Simulation summary

| Formula | Space group | Theory | Remark | Formation energy [eV per atom] |
|---|---|---|---|---|
| Co$_2$PtIrSi$_4$ | Pm | SCAN | doubtful: it includes the strain energy of another functional's geometry | -0.65 |
| Sr2ZrTiO6 | Amm2 | DFT (PBEsol) | - | -3.30 |